{"compound": "V2MoReSeS7", "system": "freestanding sheet", "method": "PBEsol", "mean distance to the nearest neighbour [Å]": 2.346, "height between the outermost atoms [Å]": 3.287, "lattice constant a [Å]": 3.121, "lattice constant b [Å]": 10.81, "mean distance from the V site to its 6 nearest neighbours [Å]": 2.329}
{"compound": "VNbTe4", "system": "sheet", "method": "LDA", "mean distance to the nearest neighbour [Å]": 2.684, "height between the outermost atoms [Å]": 3.675, "lattice constant a [Å]": 3.532, "lattice constant b [Å]": 6.069, "mean distance from the Te site to its 3 nearest neighbours [Å]": 2.709}